Computed values

HSE06 with spin–orbit coupling run on Si-site Al impurity in the amorphous overlayer of Ti₀.₆₂(Si,Ge)0.38/Si₀.₅Ge₀.₅ contact sample #4 (site #4, neighbors Ti ×6, Ge ×2, Si ×2) finished: segregation energy ΔE_seg vs. bulk = -0.38 eV, electron injection barrier shift = -0.01 eV
r2SCAN run on Ru bicrystal boundary on (11-24) finished: grain boundary energy = 1.939 J/m^2, excess volume = 0.342 Å, resistance-area product = 0.783 fΩ m²